DFT results

on Ru(10-15), the step Ru(cyclo-C(CH2CH2)CHCHCHCHCH)(CH2CHCHCH2)(a) → Ru(CH2CHCHCH2)(a) + cyclo-C(CH2CH2)CHCHCHCHCH(a) by harmonic transition-state theory on rev-vdW-DF2 (remark: this method missed its lab check on barriers; a bond is so stretched that an adsorbate may be little more than its pieces; the barrier may be too low, as DFT didn't follow the whole path) → 200 °C forward rate constant, log10(k/s⁻¹) 10.7, 300 °C forward rate constant, log10(k/s⁻¹) 11.1, 400 °C forward rate constant, log10(k/s⁻¹) 11.3
cyclo[CCCH2CCCHCHCH]* → CH2CCCHCHCHCC* on the Al/Ir-terminated (110) surface of IrAl by harmonic transition-state theory on RPBE//rev-vdW-DF2 (remark: the barrier may be too low, as DFT didn't follow the whole path) → 200 °C forward rate constant, log10(k/s⁻¹) 2.9, 300 °C forward rate constant, log10(k/s⁻¹) 4.8, 400 °C forward rate constant, log10(k/s⁻¹) 6.2, log10 of the reverse rate constant in s⁻¹ at 300 °C 4.1
*N2H4 → *NH2NH + *H on NH*-precovered Rh(111), 7.9 NH* nm⁻², 1.01 nm² cell by harmonic transition-state theory on r2SCAN+rVV10//rev-vdW-DF2 (remark: the same calculation in rev-vdW-DF2 missed its lab check on clean surfaces' barriers; the layer rearranges into a higher form than its reference, and a lower one may exist; the slab's lower magnetic state isn't used) → 200 °C forward rate constant, log10(k/s⁻¹) 1.9, 300 °C forward rate constant, log10(k/s⁻¹) 3.9, 400 °C forward rate constant, log10(k/s⁻¹) 5.3, lg(k_rev/s⁻¹) at 300 °C, site-normalised, unit coverages 8.8, log10 of the reactive sticking probability at 300 °C, assuming no blocking by the layer -6.8
Ti(NH3)I(ads) → Ti(NH3)(ads) + I(ads) on TiN(100) with mixed N/Ti termination by harmonic transition-state theory on rev-vdW-DF2 (remark: this method missed its lab check on barriers) → 200 °C forward rate constant, log10(k/s⁻¹) 2.5, 300 °C forward rate constant, log10(k/s⁻¹) 4.5, 400 °C forward rate constant, log10(k/s⁻¹) 5.9